| compound | symmetry | system | theory | remark | result |
|---|---|---|---|---|---|
| zircon-type hafnium silicate | - | (v<sub>O</sub>–N<sub>O</sub>) defect complex, energetically preferred configuration in each charge state | HSE06 | the supercell may bias an open shell's anisotropy; not checked against measurements | change in formation energy at a hydrostatic volume change of -1.5% (charge +2, Fermi level at the valence band top) 95 meV; change in formation energy at a hydrostatic volume change of +1.5% (charge +2, Fermi level at the valence band top) -103 meV; change in formation energy at -2% biaxial strain in the (001) plane (charge +2, Fermi level at the valence band top) 196 meV; change in formation energy at +2% biaxial strain in the (001) plane (charge +2, Fermi level at the valence band top) -211 meV; change in formation energy at -1% strain under uniaxial stress along [100] in the most favourable orientation (charge +2, Fermi level at the valence band top) -67 meV; change in formation energy at +1% strain under uniaxial stress along [100] in the most favourable orientation (charge +2, Fermi level at the valence band top) -175 meV |
| Mo(CH2CHCH2)Cp(CO)2 adsorbed on Mo(111) | - | - | optB88-vdW//rev-vdW-DF2 | the same calculation in rev-vdW-DF2 missed its lab check; some starts fell apart, so it may be short-lived | adsorption energy (negative if bound) -4.61 eV; formation energy (against Mo(s), CH4(g), H2O(g) and H2(g)) 7.61 eV |
| cyclo[CH<sub>2</sub>CH<sub>2</sub>CH<sub>2</sub>CH<sub>2</sub>CH<sub>2</sub>]* on Si-terminated HfSi(210) (b < c < a setting) | - | - | detailed balance with unit sticking on r2SCAN+rVV10//rev-vdW-DF2 | the same calculation in rev-vdW-DF2 missed its lab check on binding energies | log10 of the desorption rate constant in s⁻¹ (200 °C) 9.9; log10 of the desorption rate constant in s⁻¹ (300 °C) 11.0; log10 of the desorption rate constant in s⁻¹ (400 °C) 11.7 |
| interstitial O near the interface of amorphous HfO2 on monolayer MoS2 | - | 0.1 Å into the monolayer MoS2 from interface 1, bonded to 1 S at charge 0, bonded to 1 H + 1 Hf at charge -2 | TASK | one site in one model; a metastable level in HSE06; the defect moves or rebonds away from this site; the same calculation in HSE06 missed its lab check | transition level above valence band of monolayer MoS2 (-1/-2) 0.97 eV |
| (110) silicon with a nitrided SiO<sub>2</sub> dielectric | - | N dangling bond (backed by two Si) with O in place of the N (charge 0; 0.1 Å into the amorphous SiO2 from the interface; nearest its centre are O at 0.0 Å, Si at 1.6 Å and Si at 1.6 Å) in a stack | PBEsol on HSE06 geometries | atoms' shifts narrowly missed their lab check; one small model of the interface | initial-state Si 2p binding-energy shift caused by the defect (one atom 3.8 Å from the defect's centre, the higher in value of 2 sorts there) 0.02 eV; initial-state Si 2p binding-energy shift caused by the defect (one atom 3.9 Å from the defect's centre) 0.00 eV |
| gas-phase oxidative addition Ru(PhEt) + Cl2 → Ru(PhEt)Cl2 | - | PhEt: ethylbenzene | ωB97X-V | - | Hirshfeld charge on the Ru in the first reactant 0.20 e |
| rock-salt PbSe | Fm-3m | Mn on Pb's site, with the pure elements as reservoirs | HSE06 | a hybrid suits this metal reservoir poorly; not checked against measurements | formation energy with Fermi level in mid gap -1.07 eV; most stable charge with Fermi level in mid gap 0.00 e; formation energy with Fermi level at valence band top (charge 0) -1.07 eV |
| hexagonal La2O3 | P-3m1 | C on O's site, net spin 1 μB at charge +5 and 0 μB at charge +4, in a metastable form at charge +4 | HISS | one charge is never the lowest (negative U); an unsure charge correction; this method missed its lab check | transition level above valence band (+5/+4) 3.02 eV; transition level below conduction band (+5/+4) 2.87 eV |
| Bi adatom on Re(0001) | - | - | PBEsol | the same calculation in r2SCAN+rVV10 missed its lab check on barriers | hopping diffusion barrier in the easiest direction 0.105 eV |
| hexafluoroacetylacetone (enol) adsorbed on hydroxylated monoclinic HfO2(001), with 7.6 bridging OH per nm² | - | coverage 0.95 per nm², reacted: split into C5HO2F6 (on Hf) and H (on O), 1 O-H bond opened | RPBE-D3//r2SCAN+rVV10 | not checked against measurements; other products may be lower | reactive adsorption energy from the gas (negative if exothermic) -1.13 eV |
| Ni(CO)(a) → Ni(a) + CO(a) on the NiAl(100) surface terminated by Al | - | - | rev-vdW-DF2 | the barrier may be too low, as DFT didn't follow the whole path | Ni-C distance in the transition state (breaking bond) 2.65 Å; magnitude of the transition state's imaginary frequency (rigid slab) 123 cm-1; net Bader charge on the adsorbate in the transition state -2.34 e; zero-point correction to the forward barrier -0.05 eV |
| diamond cubic Si | Fd-3m | Sb on Si's site next to interstitial F, net spin 0 μB at charge +2 and 1 μB at charge +1 | DD-r2SCAN | one charge is never the lowest (negative U); the pair isn't bound at some charges; such barriers missed their lab check, and real ones can be far lower | classical capture barrier from the configuration-coordinate curves (hole capture at charge +1) 0.14 eV |